## PNO in #9
HSE06 results
unit-cell parameter a: 6.615 Å
cell parameter along the b axis: 6.623 Å
length of lattice vector c: 4.638 Å
crystallographic density D_x: 2.643 g/cm^3
mean nearest-neighbour distance: 1.569 Å
lattice angle β of the conventional cell: 131.1 °

## NiRh2Ga3 in #123
MS1 results
V/N: 13 Å³ per atom